Calculated properties

formula & space group & functional & result \\
\hline
TiV5(PO4)6 & P1 & r2SCAN+U & single-crystal elastic constant C45 -2.6 GPa; single-crystal elastic constant C46 0.6 GPa; single-crystal elastic constant C56 5.8 GPa \\
LaCr2Al20 & Fd-3m & r²SCAN & single-crystal elastic constant C11 168 GPa; single-crystal elastic constant C12 51.4 GPa; single-crystal elastic constant C44 64.3 GPa \\